Computed values

| formula | symmetry | case | method | remark | result |
|---|---|---|---|---|---|
| Ti3V | Cmcm | - | DFT-r2SCAN | - | average DOS within approximately ±0.2 eV of the Fermi level 1.104 states/eV per atom |
| tetragonal AlI4Na | I-4 | - | MS1 | - | effective mass of electrons 0.51 m_0 |
| H2I3 | Fdd2 | - | PBEsol+D3(BJ) | doubtful | average DOS within approximately ±0.4 eV of the Fermi level 0.601 states/eV per atom |
| CuPd2Sc | - | thin film exposing the (100) face, ~10 Å thick ({110} of the parent tetragonal lattice), outermost Cu replaced by Au | DFT-PBEsol | - | WF 4.08 eV |